## Re-doped 2H-WSe2 (P63/mmc) with 4.17% of W sites substituted (6.7×10²⁰ cm⁻³), bulk layered crystal, periodic array of neutral dopants, at the undoped r2SCAN+rVV10 lattice, site symmetry mm2, no spin-orbit coupling
r2SCAN on r2SCAN+rVV10 geometries results
remark: not checked against measurements; another form is close in energy, and other methods may prefer it; one dopant per cell can't show mixed charge states
number of free charge carriers in the host bands per impurity atom: 0.00

## Si (Fd-3m) with Ge on 0.463% of the Si sites (2.3×10²⁰ cm⁻³), periodic array of neutral dopants, at the undoped r2SCAN lattice, no spin-orbit coupling
TASK on r2SCAN geometries results
remark: not checked against measurements; the relaxation didn't fully converge
number of free charge carriers in the host bands per impurity atom: 0.00

## zinc-blende SiC (3C, F-43m) with 3.12% Ga substitution on the C sublattice (1.5×10²¹ dopants/cm³), periodic dopants in charge state q = 0, undoped lattice parameters from r2SCAN, w/o SOC
LAK on r2SCAN geometries results
remark: not checked against measurements; one dopant per cell can't show mixed charge states
number of free charge carriers in the host bands per impurity atom: 0.00

## 4H-SiC (P63mc) with Sb on 6.25% of the C sites (3.0×10²¹ cm⁻³), periodic array of neutral dopants, site beside 4 Si (hexagonal), at the undoped r2SCAN lattice, site symmetry 3m, no spin-orbit coupling
DFT (r2SCAN) results
remark: not checked against measurements; another form is close in energy, and other methods may prefer it; one dopant per cell can't show mixed charge states
number of free charge carriers in the host bands per impurity atom: 0.00

## C2/m β-Ga2O3 with 4.17% Y-for-Ga substitution (1.6×10²¹ dopants per cm³), periodic neutral impurity centers of C_1h symmetry, 6 O in the first coordination shell, pristine r2SCAN lattice vectors, non-SOC calculation
LAK on r2SCAN geometries results
remark: not checked against measurements
number of free charge carriers in the host bands per impurity atom: 0.00

## Ge-doped 4H-SiC (P6₃mc, 3.0×10²¹ cm⁻³, 6.25% of C sites substituted), ordered array of neutral impurities on hexagonal (h) sites, 4 nearest-neighbor Si, pure host's r2SCAN lattice, local symmetry 3m, spin-orbit coupling neglected
HSE06 on r2SCAN geometries results
remark: not checked against measurements; another form is close in energy, and other methods may prefer it
number of free charge carriers in the host bands per impurity atom: 0.00
calculated occupied–unoccupied gap of the doped cell on the sampled k-grid: 1.085 eV

## Sn-doped 4H-SiC (P6₃mc, 1.3×10²¹ cm⁻³, 2.78% of Si sites substituted), ordered array of neutral impurities on hexagonal (h) sites, 4 nearest-neighbor C, pure host's r2SCAN lattice, local symmetry 3m, spin-orbit coupling neglected
DFT (r2SCAN) results
remark: not checked against measurements; another form is close in energy, and other methods may prefer it
number of free charge carriers in the host bands per impurity atom: 0.00

## SnO2:Mo (P42/mnm, 3.12% of Sn sites, [Mo] = 8.6×10²⁰ cm⁻³), periodic dopants in charge state q = 0, undoped lattice parameters from r2SCAN, w/o SOC
LAK on r2SCAN geometries results
remark: not checked against measurements; one dopant per cell can't show mixed charge states
number of free charge carriers in the host bands per impurity atom: 0.00

## InGaZnO4 (R3m) with Al on 25% of the Ga sites (3.1×10²¹ cm⁻³), crystal with Ga and Zn in separate layers, periodic array of neutral dopants, at the undoped r2SCAN lattice, no spin-orbit coupling
LAK on r2SCAN geometries results
remark: not checked against measurements
number of free charge carriers in the host bands per impurity atom: 0.00

## Al-substituted 3C-SiC (F-43m, 0.926% of the C sublattice, dopant concentration 4.5×10²⁰ cm⁻³), periodic dopants in charge state q = 0, undoped lattice parameters from r2SCAN, w/o SOC
TASK on r2SCAN geometries results
remark: not checked against measurements; one dopant per cell can't show mixed charge states
number of free charge carriers in the host bands per impurity atom: 0.00

## crystalline Si3Ge (P-4m2) with 2.5×10²⁰ cm⁻³ of C impurities at 0.694% Si-site occupancy, ordered alloy, periodic array of neutral dopants, site beside 4 Si, at the undoped r2SCAN lattice, site symmetry -42m, no spin-orbit coupling
TASK on r2SCAN geometries results
remark: not checked against measurements; another form is close in energy, and other methods may prefer it
number of free charge carriers in the host bands per impurity atom: 0.00

## SiGe (F-43m) with C on 6.25% of the Si sites (1.5×10²¹ cm⁻³), ordered alloy, periodic array of neutral dopants, at the undoped r2SCAN lattice, no spin-orbit coupling
DFT (r2SCAN) results
remark: not checked against measurements
number of free charge carriers in the host bands per impurity atom: 0.00

## SiGe (space group F-43m) doped with 3.7×10²⁰ cm⁻³ Sn occupying 1.56% of the Si sublattice, ordered-alloy model without spin-orbit coupling, periodic arrangement of neutral dopant atoms, undoped bulk r2SCAN cell dimensions
TASK on r2SCAN geometries results
remark: not checked against measurements
number of free charge carriers in the host bands per impurity atom: 0.00

## crystalline Si3Ge (P-4m2) with 7.5×10²⁰ cm⁻³ of N impurities at 6.25% Ge-site occupancy, ordered alloy, periodic array of neutral dopants, at the undoped r2SCAN lattice, site symmetry m, no spin-orbit coupling
HSE06 on r2SCAN geometries results
remark: not checked against measurements; another form is close in energy, and other methods may prefer it; one dopant per cell can't show mixed charge states
number of free charge carriers in the host bands per impurity atom: 0.00

## Mg-substituted InGaZnO4 (R3m, 11.1% of the Zn sublattice, 1.4×10²¹ cm⁻³), gallium and zinc occupying different crystal layers, neutral dopant superlattice, r2SCAN cell parameters of the undoped host, SOC excluded
HSE06 on r2SCAN geometries results
remark: not checked against measurements
number of free charge carriers in the host bands per impurity atom: 0.00
calculated band gap E_g of the undoped host: 2.995 eV
calculated occupied–unoccupied gap of the doped cell on the sampled k-grid: 3.085 eV

## zinc-blende SiC (3C, F-43m) with 3.7% Ga substitution on the C sublattice (1.8×10²¹ dopants/cm³), periodic dopants in charge state q = 0, undoped lattice parameters from r2SCAN, w/o SOC
DFT (r2SCAN) results
remark: not checked against measurements; one dopant per cell can't show mixed charge states
number of free charge carriers in the host bands per impurity atom: 0.00

## heavily nitrogen-doped silicon (Fd-3m, 3.12% of sites substituted, 1.5×10²¹ cm⁻³), periodically repeated neutral impurity with 3m point symmetry, at the pure host's r2SCAN lattice constants, SOC not included
TASK on r2SCAN geometries results
remark: not checked against measurements; another form is close in energy, and other methods may prefer it; one dopant per cell can't show mixed charge states
number of free charge carriers in the host bands per impurity atom: 0.00

## SiGe (space group F-43m) doped with 7.3×10²⁰ cm⁻³ C occupying 3.12% of the Si sublattice, ordered-alloy model without spin-orbit coupling, periodic arrangement of neutral dopant atoms, undoped bulk r2SCAN cell dimensions
TASK on r2SCAN geometries results
remark: not checked against measurements
number of free charge carriers in the host bands per impurity atom: 0.00

## β-Ga2O3 (C2/m) with Sc on 4.17% of the Ga sites (1.6×10²¹ cm⁻³), periodic array of neutral dopants, site beside 6 O, at the undoped r2SCAN lattice, site symmetry m, no spin-orbit coupling
DFT (r2SCAN) results
remark: not checked against measurements
number of free charge carriers in the host bands per impurity atom: 0.00

## F-43m InAs with [P_As] = 1.1×10²¹ cm⁻³ (6.25% of As sites), periodic dopant array, charge state q = 0, cell fixed to the undoped r2SCAN+rVV10 lattice, no SOC
DFT (r2SCAN) results
remark: not checked against measurements
number of free charge carriers in the host bands per impurity atom: 0.00

## In-doped 4H-SiC (P6₃mc, 1.3×10²¹ cm⁻³, 2.78% of C sites substituted), ordered array of neutral impurities on hexagonal (h) sites, 4 nearest-neighbor Si, pure host's r2SCAN lattice, local symmetry 3m, spin-orbit coupling neglected
TASK on r2SCAN geometries results
remark: not checked against measurements; another form is close in energy, and other methods may prefer it; one dopant per cell can't show mixed charge states
number of free charge carriers in the host bands per impurity atom: 0.00

## Se-substituted InGaZnO4 (R3m, 6.25% of the O sublattice, 3.1×10²¹ cm⁻³), crystal with Ga and Zn in separate layers, periodic array of neutral dopants, site beside 1 Ga and 3 Zn, at the undoped r2SCAN lattice, site symmetry 3m, no spin-orbit coupling
TASK on r2SCAN geometries results
remark: not checked against measurements; another form is close in energy, and other methods may prefer it
number of free charge carriers in the host bands per impurity atom: 0.00

## heavily tin-doped germanium (Fd-3m, 3.12% of sites substituted, 1.4×10²¹ cm⁻³), periodic dopants in the neutral charge state, undoped r2SCAN lattice vectors, spin-orbit effects omitted, bottom of the conduction band taken at L
TASK on r2SCAN geometries results
remark: not checked against measurements
number of free charge carriers in the host bands per impurity atom: 0.00

## Ga-substituted 3C-SiC (F-43m, 0.926% of the C sublattice, dopant concentration 4.5×10²⁰ cm⁻³), periodic dopants in charge state q = 0, undoped lattice parameters from r2SCAN, w/o SOC
LAK on r2SCAN geometries results
remark: not checked against measurements; one dopant per cell can't show mixed charge states
number of free charge carriers in the host bands per impurity atom: 0.00